- BiN₂F₃ in P2₁/m, #11, (0 1 2) surface, Bi-terminated, with NF beneath, from the bulk band edges: HSE ionization potential 8.1 eV
- ZrTiInN in P-3m1, (0001) surface, ending in Ti over N: r²SCAN vacuum work function 4.8 eV
- indium oxyfluoride (InOF) in Fddd, #70, (1 1 1) surface, terminated by half a layer of F, with In beneath: r²SCAN mean surface energy γ 0.98 J m-2, mean surface stress (f_xx + f_yy)/2 (tension positive) 1.2 N/m
- barium cyanate (BaC₂O₂N₂) in R3̄c, #167, (101̄10) surface, O-terminated, with N beneath, from the bulk band edges: HSE conduction band minimum below the vacuum level 0.8 eV
- Mg2HgCdS4 in I-42m, Fe on Mg's site: r²SCAN with HSE06 band edges (remark: further charges may be stable) spectral width of the emission at T = 300 K (h⁺ capture, initial q = 0) 0.32 eV
- ordered In₀.₅Al₀.₅As in R3m, #160, As-site vacancy (V(As)), crystallographic site 3a located at 0, 0, 0.62: HSE (+1/0) thermodynamic transition level above the valence band edge 0.65 eV, (+1/0) thermodynamic transition level below the conduction band edge 0.73 eV, (0/-1) thermodynamic transition level above the valence band edge 0.84 eV, (0/-1) thermodynamic transition level below the conduction band edge 0.55 eV
- weberite Na₂NiCrF₇, (0 1 0) surface, terminated by Na (out of NaNiF), with 2 F beneath, from the bulk band edges: r²SCAN+U ionization potential 5.2 eV
- orthorhombic CoSe2 in Pnnm, (110) surface, ending in Se over Se and, on the other side, ending in Se over 2 Co: r²SCAN mean surface energy γ 0.61 J m-2, mean surface stress (f_xx + f_yy)/2 (tension positive) 2.6 N/m